Calculated properties

When MoO2Cl2 adsorbed on a full inhibitor layer of trimethoxy(phenyl)silane (bound by SiPh(OMe)3 + H* → SiC8H11O2* + CH4O; 2.1 per nm²) on amorphous SiO₂ film surface with an areal OH density of 4.1/nm² (1.45 nm² of surface per supercell) is calculated with ωB97M-V//r2SCAN+rVV10 (remark: not checked against measurements; one patch of a glass that a learned potential made; the slab has a lower form), the molecular adsorption energy (negative if bound) is -0.80 eV.
When an In atom (neighbours O at 2.14, 2.16, 2.19, 2.20 and 2.20 Å; H at 1.92 Å; nearest metal In at 3.12 Å; 1.92 Å from the defect) at an O vacancy holding one H (charge -1; as H on metal; the missing O was bonded to 3 In and 1 Ga; nearest metals In at 2.1 Å, In at 2.3 Å, Ga at 2.4 Å, In at 2.6 Å and Ga at 3.7 Å) in am-InGaZnO₄ is calculated with r2SCAN ΔSCF (remark: not checked against measurements; a learned potential made the glass; metals trap two of the electrons, and in HSE06 such forms are almost never as stable as charge +1; without the cell's charged background, about 0.2 eV higher per unit of positive charge), the In 3d chemical shift in binding energy, referenced to the average of all In sites in the defect-free film is -0.25 eV.
We ran scalar-relativistic CCSD(T) on the Rb–Pd pair (neutral atoms, isolated) (lowest electronic state found, classical scattering, repulsive part of the potential, vs. center-of-mass energy) (remark: not checked against measurements) and found that its MTCS at 100 eV is 4.65 Å², its MTCS at 300 eV is 3.03 Å², its MTCS at 1000 eV is 1.73 Å² and its MTCS at 3000 eV is 0.898 Å².
We ran DFT (r2SCAN) on the point defect Feᵢ in 4H-carborundum in No. 186 (4H polytype, charge state -2) and found that its Fe–C distance to the 4 nearest C neighbors is 2.02 angstrom, its radial force constant kr between Fe and each of its 4 nearest C neighbours is 11.1 eV/Å², its Fe–Si distance to the 6 nearest Si neighbors is 2.21 angstrom and its radial force constant kr between Fe and each of its 6 nearest Si neighbours is 5.8 eV/Å².
We ran r2SCAN+rVV10 on rescaled rev-vdW-DF2 geometries on a single silicon solute atom on a substitutional site 0.3 Å below the (10-11) surface of ruthenium (remark: the same calculation in rev-vdW-DF2 missed its lab check on pure metals) and found that its E_sub (Si replacing Ru, solid Si and Ru as references) is -1.70 eV and its segregation energy E_seg with respect to the same type of site at a depth of 4.4 Å (negative if this site is favoured) is -1.27 eV.
When a vacant O lattice site in monoclinic gallium sesquioxide (three-coordinate oxygen site bonded to two tetrahedral gallium atoms, defect charge +2, scattering by free carriers excluded, orientationally averaged) is calculated with HSE06 (partly with r2SCAN force constants) + T-matrix and Boltzmann transport (remark: the same calculation in r2SCAN missed its lab check on dopants that give free carriers; the defect's scattering is probably a little low; a lower structure may have been missed; this charge state may not be the stable one), the threshold defect concentration (10% decrease in lattice thermal conductivity κ_lat, 300 K) is 2.7e+19 cm⁻³ and the threshold defect concentration (50% decrease in lattice thermal conductivity κ_lat, 300 K) is 4.9e+20 cm⁻³.
When gaseous c-Si6H12 (name: cyclohexasilane) is calculated with B2GP-PLYP-D3(BJ)//ωB97X-D3(BJ), the vertical IE is 9.44 eV, the adiabatic IP is 8.71 eV and the adiabatic electron affinity EA_ad is 0.06 eV.
We ran r2SCAN with HSE06 band edges on Al on Ta's site in Ta3N5 in Cmcm (on the 8f site with 6 N neighbours at a mean 2.09 Å) and found that its zero-phonon line (ZPL) for hole capture at q = +1 is 1.19 eV, its Franck-Condon shift dFC for capture of a hole by a center of charge +1 is 0.70 eV, its mean phonon energy Eph for capture of a hole by the +1 charge state is 82 meV, its lower bound on the Huang–Rhys factor S for hole capture in charge state +1 is 8.5 and its classical hole capture barrier from the configuration coordinate diagram (initial charge +1) is 0.09 eV.
When the gas-phase dissociative ionization e⁻ + W(CO)5(OH2) → W(CO)4(OH2) + CO⁺ + 2 e⁻ is calculated with r2SCAN-D4//ωB97X-D3(BJ) (remark: not checked against measurements), the thermochemical reaction threshold ΔE(0 K) is 15.69 eV.
When the gas-phase reaction e + IrH(PF₃)₄ → PF₃⁺ + IrH(PF₃)₃ + 2e is calculated with r2SCAN-D4//ωB97X-D3(BJ) (remark: not checked against measurements), the thermochemical reaction threshold ΔE(0 K) is 12.97 eV.
When the gas-phase dissociative ionization e⁻ + CoH2F → CoHF⁺ + H + 2 e⁻ is calculated with ωB97M-V//ωB97X-D3(BJ) (remark: not checked against measurements; a ground state's spin is unsure; a species has a lower, rearranged form; spin-contaminated), the thermochemical reaction threshold ΔE(0 K) is 11.21 eV.
We ran optB88-vdW//r2SCAN+rVV10 on the reaction O-H* + MoCl5 → O-MoCl4* + HCl at a full inhibitor layer of iodoethane (bound by EtI + H* → C2H5* + HI; 4.5 per nm²) on amorphous Al₂O₃ film surface with an areal OH density of 7.2/nm² (1.11 nm² of surface per supercell) (remark: not checked against measurements; from a constrained structure, not a true saddle; one patch of a glass that a learned potential made; the slab has a lower form) and found that its ETS relative to the separated reactants is 0.18 eV, its activation barrier from the adsorbed state is 1.60 eV and its shift of the transition-state energy by the inhibitor, inhibited less uninhibited surface, each at its best site is 1.41 eV.
When an O atom (bonded to 3 In; 3.57 Å from the defect) at interstitial H (charge +1; as a hydroxyl; nearest metals In at 2.7 Å, In at 2.8 Å, In at 3.1 Å, In at 3.2 Å and In at 3.2 Å) in am-In₂O₃ is calculated with LAK on r2SCAN geometries (remark: such values missed their lab check; a learned potential made the glass; includes a lasting rearrangement of the glass), the oxygen-17 quadrupolar coupling C_Q is 4.25 MHz.
We ran r2SCAN ΔSCF on HSE06 geometries on an O atom (bonded to 2 Si at 1.62 to 1.66 Å with an angle of 132°; 3.5 Å from the defect's centre; 1.2 Å into the amorphous SiO2 from the interface) at a Si dangling bond (backed by three Si, a model of the Pb1 centre) (charge -1; 0.5 Å into the Si from the interface) in a stack of SiO₂ film on the Si(001) substrate in model 4 (remark: atoms' shifts narrowly missed their lab check; one small model of the interface) and found that its O 1s core-level shift with respect to the mean binding energy in the interior of a-SiO₂ without the defect is -1.34 eV.
When a Nᵢ-Ge_Si pair in diamond cubic elemental silicon in No. 227 (charge 0, spin 1/2, about Cs symmetry, nucleus: Si with 1 N at 1.73 Å and 3 Si at 2.29 to 2.66 Å, with the most spin) is calculated with DD-PBE0 on HSE06 geometries (remark: the isotropic part lacks core polarization), the ²⁹Si isotropic hyperfine coupling constant is -139 MHz and the anisotropic part b of the silicon-29 hyperfine interaction (where A∥ = a + 2b) is -44.6 MHz.
When the gas-phase dissociative electron attachment e⁻ + ZnMe2(NHMe2) → ZnMe(NHMe2)⁻ (as loosely held pieces) + CH3 is calculated with B2GP-PLYP-D3(BJ)//ωB97X-D3(BJ) (remark: not checked against measurements), the thermochemical reaction threshold ΔE(0 K) is 2.46 eV.